According to r2SCAN+rVV10, wurtzite AlN with 12.5% Sr and 12.5% Si on the cation sublattice (stress-free, one Al₃₆Sr₆Si₆N₄₈ SQS, most favourable unconstrained ferroelectric reversal path identified in a cell of 48 f.u.) has a cell volume per cation at the saddle point of 22.87 Å³, a lattice parameter ratio c/a of the transition-state structure of 1.621 and a computed Eg (at the transition state) of 2.71 eV.
At the r2SCAN+rVV10 level, wurtzite GaN with 25% Ca and 25% Sn on the cation sublattice (stress-free, one Ga₂₄Ca₁₂Sn₁₂N₄₈ SQS, most favourable unconstrained ferroelectric reversal path identified in a cell of 48 f.u.) shows a cell volume per cation at the saddle point of 27.61 Å³, a lattice parameter ratio c/a of the transition-state structure of 1.563 and a computed Eg (at the transition state) of 0.51 eV.
According to r2SCAN+rVV10, Mg-substituted polar orthorhombic HfO₂ with Mg on 6.25% of cation sites and 3.12% of the O sites vacant to compensate it (+2% biaxial strain relative to the polar phase's (111) plane, lowest-energy orientation for this phase, one Hf₃₀Mg₂O₆₂ SQS cell) has a volume per cation of 33.61 Å³ and a mean in-plane stress (tensile positive) of 5.5 GPa.
At the r2SCAN+rVV10 level, wurtzite Al₀.₆₇Sc₀.₃₃N with 2.08% Ca and 2.08% Si on the cation sublattice (zero stress, one Al₃₀Sc₁₆SiCaN₄₈ SQS supercell, coherent switching path through the planar layered-hexagonal structure) shows a cell volume per cation at the saddle point of 22.21 Å³, a lattice parameter ratio c/a of the transition-state structure of 1.293 and a computed Eg (at the transition state) of 2.14 eV.
At the r2SCAN+rVV10 level, B3-type ZnO:La with cation-site occupancies of 8.33% La and 4.17% compensating vacancies (zero stress, one Zn₄₂La₄O₄₈ special quasirandom structure (SQS)) shows a volume per cation of 24.13 Å³.
At the r2SCAN+rVV10 level, antipolar orthorhombic (Pbca) ZrO2 with uncompensated vacancies on 3.12% of the O sites (clamped to the polar phase's (111) plane at -2% biaxial strain, in its own lowest orientation, Zr32O62 cell) shows a volume per cation of 32.81 Å³ and a mean in-plane stress (tensile positive) of -7.4 GPa.
According to r2SCAN+rVV10, non-polar orthorhombic (Pbcn) HfO2 with Ti on 12.5% of the cation sites (clamped to the polar phase's (001) plane at -2% biaxial strain, in its own lowest orientation, one quasi-random Hf28Ti4O64 cell) has a volume per cation of 35.40 Å³ and a mean in-plane stress (tensile positive) of -1.6 GPa.
At the r2SCAN+rVV10 level, polar orthorhombic (Pca21) HfO₂ with S on 6.25% of the anion sites (zero stress, Hf₃₂O₆₀S₄ supercell, homogeneous switching with the polar and spacer layers exchanging roles) shows a cell volume per cation at the saddle point of 36.34 Å³ and a computed Eg (at the transition state) of 3.25 eV.
According to r2SCAN+rVV10, wurtzite ZnO with 25% Li and 25% Al on the cation sublattice (zero stress, one Zn₂₄Li₁₂Al₁₂O₄₈ SQS supercell, coherent switching path through the planar layered-hexagonal structure) has a cell volume per cation at the saddle point of 20.90 Å³, a lattice parameter ratio c/a of the transition-state structure of 1.319 and a computed Eg (at the transition state) of 1.43 eV.
According to r2SCAN+rVV10, sodium-doped tetragonal ZrO₂ (space group P42/nmc) with Na on 6.25% of its cation sites and compensating vacancies on 4.69% of its O sites (zero stress, one Zr₃₀Na₂O₆₁ special quasirandom structure (SQS)) has a volume per cation of 33.46 Å³.
According to r2SCAN+rVV10, zinc blende Al0.75Sc0.25N with Zn on 8.33% of the cation sites and Hf on 8.33% of the cation sites (stress-free, one quasi-random Al28Sc12Hf4Zn4N48 cell) has a volume per cation of 23.61 Å³.
According to r2SCAN+rVV10, O-deficient antipolar orthorhombic (Pbca) HfO₂ with 3.12% of the O sites vacant, uncompensated (epitaxially constrained to the polar phase's -2% biaxially strained (001) plane, in its own most stable orientation, Hf₃₂O₆₂ cell) has a volume per cation of 32.87 Å³ and a mean in-plane stress (tensile positive) of 1.2 GPa.